First-principles data

* α-cristobalite SiO2(101) surface with 4.9 single silanol groups per nm², band of the wag of NH2 bonded to N (mixed with the antisymmetric Mo-Cl stretch of Cl bonded to Mo; skeletal bend at Mo bonded to three Cl, N and O; one mode per cell) at the reacting site after the step O-MoCl4* + N2H4 → O-MoCl3(NHNH2)* + HCl (earlier: MoCl5 binds at O-H and loses Cl as HCl), 1.6 nm² cell: PBEsol (remark: not checked against measurements; the product may have lower forms) infrared intensity (per cell, field normal to the surface) 11 km/mol